Simulation summary

Compound, Symmetry, Case, expt., Theory, E_vac − E_CBM [eV]
TiO2-II, Pbcn, "(100) surface, 11.3 Å film", "TiO2 (rutile, P42/mnm): electron affinity 4 eV (single crystal, vacuum-reduced n-type, derived using Au work function 4.9 eV, Au Schottky barrier height)", PBEsol, 5.3
AlBNP, Cm, "(010) surface, 7.7 Å film", -, PBE, 4.1